formula, case, method, remark, ΔE_B(In 3d) with respect to the pristine-film In average [eV]
amorphous InGaZnO4 of low density (5.53 g/cm³), "In atom (neighbours O at 2.09, 2.15, 2.17, 2.19, 2.20 and 2.49 Å; nearest metal In at 3.25 Å; 2.77 Å from the defect) at interstitial H (charge +1; as a hydroxyl; nearest metals In at 2.6 Å, Zn at 2.7 Å, In at 2.8 Å, Ga at 3.0 Å and In at 3.1 Å)", HSE06 ΔSCF on r²SCAN geometries, "not checked against measurements; a learned potential made the glass; without the cell's charged background, about 0.2 eV higher per unit of positive charge", -0.07